{"formula": "beta-Ga2O3", "case": "N replacing O complexed with a Ga-site vacancy, Ga site with 4 O neighbours at a mean 1.84 Å and O site with 3 Ga neighbours at a mean 1.87 Å, magnetic moment 0 μ_B at q = +2 and 1 μ_B at q = +1", "xc": "DD-r2SCAN", "remark": "one charge is never the lowest (negative U); the same atoms are lower as another defect; it has rearranged away from the named sites; the host also self-traps holes; such barriers missed their lab check, and real ones can be far lower", "classical thermal barrier for hole capture from the 1D configuration-coordinate model, starting charge state +1 [eV]": 0.36, "nonradiative hole capture barrier in the Marcus approximation, charge state +1 before capture [eV]": 0.30}
{"formula": "diamond-cubic Ge", "sg": "Fd-3m", "case": "Ru on Ge's site, at the measured lattice, charge -1, spin 1/2, about C3v symmetry, nucleus: Ge with 1 Ru at 2.37 Å and 3 Ge at 2.45 Å, 2.37 Å from the atom with the most spin", "xc": "DD-PBE0 on HSE06 geometries", "remark": "sensitive to the k-mesh; rough, as it's sensitive to the k-mesh; the isotropic part lacks core polarization", "isotropic ⁷³Ge hyperfine constant [MHz]": -32.9, "uniaxial part (A∥ − A_iso)/2 of the Ge-73 hyperfine tensor [MHz]": -2.40}
{"formula": "ordered Ga0.25Al0.75P", "sg": "P-43m, no. 215", "case": "Sn replacing Al, alloy with an ordered atomic arrangement", "xc": "HSE06 + a hydrogenic model with r2SCAN's band mass", "remark": "this method missed its lab check", "trap level E_t − E_v (+1/0) [eV]": 2.16, "trap depth E_c − E_t (+1/0) [eV]": 0.15}
{"formula": "amorphous InZnO_x (In/Zn = 1/5)", "case": "O atom (bonded to 1 In and 3 Zn; 3.76 Å from the defect) at interstitial H (charge -1; as a hydroxyl; nearest metals Zn at 2.3 Å, Zn at 2.3 Å, Zn at 2.5 Å, Zn at 2.5 Å and In at 2.6 Å)", "xc": "LAK on r2SCAN geometries", "remark": "such values missed their lab check; a learned potential made the glass; it may ionize in a larger cell; metals trap two of the electrons, and in HSE06 such forms are almost never as stable as charge +1", "C_Q (e²qQ/h) of ¹⁷O [MHz]": -3.10}
{"formula": "β-Si3N4(0001) surface without terminating groups", "case": "etch step Br2(g) → Br (on 1 N and 1 Si) + Br (on 1 Si) (Br2 breaking its Br-Br bond), periodic slab with a lateral area of 1.50 nm²", "xc": "transition-state theory on HSE06-D3(BJ)//r2SCAN+rVV10", "remark": "not checked against measurements; a lower path may exist; the surface is metastable, as it has a lower form", "log10 k (k in s⁻¹, reaction from the adsorbed state, 25 °C)": 3.3, "log10 k (k in s⁻¹, reaction from the adsorbed state, 250 °C)": 7.3, "log10 k (k in s⁻¹, reaction from the adsorbed state, 600 °C)": 9.4}
{"formula": "gas-phase protolysis Pt(MeCp)(CH3)(OH)2 + H2O → Pt(MeCp)(OH)3 + CH4", "xc": "transition-state theory with Eckart tunneling on ωB97M-V//ωB97X-D3(BJ)", "remark": "this method missed its lab check on rates", "log₁₀ of the rate coefficient in cm³ molecule⁻¹ s⁻¹ at 100 °C in the high-pressure limit": -42.3, "log₁₀ of the rate coefficient in cm³ molecule⁻¹ s⁻¹ at 200 °C in the high-pressure limit": -36.5, "log₁₀ of the rate coefficient in cm³ molecule⁻¹ s⁻¹ at 300 °C in the high-pressure limit": -32.5, "log₁₀ of the rate coefficient in cm³ molecule⁻¹ s⁻¹ at 400 °C in the high-pressure limit": -29.7}
{"formula": "clean AlN(10-10)", "case": "ordered monolayer of the phosphonic acid C11H23O3P (R-PO(OH)2 → RPO3H* + H*, R = undec-10-enyl, H* on a surface anion), 2-molecule cell, 4.32 molecules/nm²", "xc": "rev-vdW-DF2", "remark": "protons moved, so the layer isn't quite the equation's product; the molecules pull a cation off the surface, and may etch it", "number of gauche defects in the tails [per cell]": 0, "average number of bonds between adsorbate and surface, N_b [per molecule]": 3, "mean bonding distance between oxygen in the molecule and aluminum in the surface [Å]": 1.83}
{"formula": "non-crystalline ZnSnO3", "case": "reaction Zn-O + H2 → Zn-H + H-O of one molecule with one Zn-O bond, at a single typical bond 2.07 Å long, where the attacked zinc has 4 Zn–O bonds and the leaving oxygen has 3 O–Zn and 1 O–Sn bonds, the reacting one at 80°, 109° and 125° to the others", "xc": "r2SCAN on r2SCAN+rVV10 geometries", "remark": "barely checked against measurements; a learned potential made the glass; other bonds change too; probably about 0.2 eV too low, to judge by coupled cluster on molecules; the search is unsure in glasses with a metal; reducing the cations instead may be far more favourable; the energy may include a settling of the glass; a higher saddle may lie on the way", "barrier height ΔE‡ relative to the infinitely separated molecule and glass [eV]": 1.89}